## Nb2N in P-31m, chromium diffusion via vacancies, on Nb's site, paired with a vacancy of Nb
optB86b-vdW on r2SCAN geometries results
magnetic moment of Cr in the lowest-energy state: 1.37 μ_B

## otherwise clean Ge(001)-2×1, reaction GeCl3* → GeCl2* + Cl* (decomposition of an adsorbed fragment; the group's Cl moves to a surface Ge atom that is two bonds from its site, and its Ge atom bonds to a surface Ge atom that is two bonds from its site) at the two atoms of one dimer (Ge-GeCl3 and Ge-Cl), 2.56 nm² cell
HSE06-D3(BJ)//r2SCAN+rVV10 results
remark: not checked against measurements
reaction energy for forming the product at the most favourable site found: -0.42 eV